DFT results

[DFT-r2SCAN] AlGaN2 (space group P3m1, trigonal), neutral aluminum vacancy (site 1 of 2), vs. pure elements, 32 atoms/cell: formation energy = 8.99 eV
[PET-OMat-S (machine-learned potential)] Na2CuAs (space group Cmcm), neutral Cu vacancy, 32-atom cell, from the pure elements: formation energy = 0.83 eV
[DFT-r2SCAN] TaRuPtPd (space group Pmmm, orthorhombic), neutral palladium vacancy, vs. pure elements, 32 atoms/cell: formation energy = 2.32 eV
[r²SCAN+SOC] PtAgF6 (space group R-3, rhombohedral), neutral fluorine vacancy, vs. pure elements, 32 atoms/cell (remark: doubtful: it includes the strain energy of another functional's geometry): formation energy = 2.90 eV
[DFT-PBEsol] CrGa3 (space group P42/mnm), neutral Ga-on-Cr antisite, 32-atom cell, Ga-rich: formation energy = 1.38 eV
[DFT-PBEsol] Sc4CNSe2 (space group P2/m, monoclinic), neutral nitrogen-on-carbon antisite defect, vs. pure elements, 32 atoms/cell: formation energy = -2.21 eV
[AM05] WRuIr2O8 (space group Cmm2, orthorhombic), neutral iridium vacancy (site 2 of 2), vs. pure elements, 24 atoms/cell (remark: doubtful: it includes the strain energy of another functional's geometry): formation energy = 0.25 eV
[DFT-PBEsol] Sc2Rh4Cu2B (space group I4/mmm, tetragonal), neutral scandium-on-copper antisite defect, vs. pure elements, 36 atoms/cell: formation energy = -0.10 eV
[DFT-PBEsol] Ba5AuAg4 (space group P4/mmm, tetragonal), neutral barium vacancy (site 1 of 3), vs. pure elements, 40 atoms/cell (remark: doubtful): formation energy = 1.41 eV
[PET-OMat-S (machine-learned potential)] Nb6PtGe (space group Pm-3, cubic), neutral niobium-on-germanium antisite defect, vs. pure elements, 32 atoms/cell: formation energy = 1.00 eV
[DFT-PBEsol] CsRbAgSb (space group P2_1/m, monoclinic), neutral cesium vacancy, vs. pure elements, 32 atoms/cell: formation energy = 1.55 eV
[DFT-r2SCAN] RuCu2O5 (space group C2/m, monoclinic), neutral copper-on-ruthenium antisite defect, vs. pure elements, 32 atoms/cell: formation energy = 3.42 eV